| crystal | symmetry | case | functional | m_Os at the fault-plane nearest site [Bohr magnetons] | magnetic moment of Os far from the fault [Bohr magnetons] |
|---|---|---|---|---|---|
| Ag | Fm-3m | Os on Ag's site at the top of the slip by 1/6[11-2] on (111) | r2SCAN | 1.02 | 0.85 |